DFT results

r2SCAN+rVV10 run on As1 Ga4 N5 (Pm), nonmagnetic calculation finished: volume = 12 Å³/atom
r²SCAN run on O6 Si1 Ta2 (P42/mnm) finished: volume = 10 Å³/atom
GGA-PBEsol run on C1 N1 Ti3 (R3m) finished: volume = 11 Å³/atom
HSE06+D3 run on Mg1 S1 Se1 (R3m) finished: volume = 22 Å³/atom
r2SCAN+U run on Co2 K2 O12 S3 (P21) finished: volume = 13 Å³/atom
r²SCAN run on HgGaAsCl2 (Fddd) finished: volume = 28 Å³/atom
HSE run on B2 C8 Sr1 (Pnna) finished: volume = 13 Å³/atom
r2SCAN+rVV10 run on ZnInAsTe (R3m) finished: volume = 28 Å³/atom
r²SCAN run on As7 Ge8 Hf1 Se1 Ta7 (Pm) finished: volume = 17 Å³/atom
r²SCAN run on B2 Co1 Ru1 (Pmn21) finished: volume = 9 Å³/atom
PBE0 run on RbTlEr4Ta2W4O24 (C2) finished: volume = 14 Å³/atom
HSE06+D3 run on Pt1 S8 W2 Zn1 (P42/mcm) finished: volume = 24 Å³/atom